Simulation summary

crystal	system	method	remark	net spin moment [Bohr magnetons per atom]
Mg₂Ru₂Sn	(100) surface slab, thickness t ≈ 10 Å (ordered-cell indices), Zn substitution at the outermost Mg sites	r2SCAN meta-GGA	doubtful: the cells may be in different spin or electronic states, so their differences needn't come from the stated change	0.26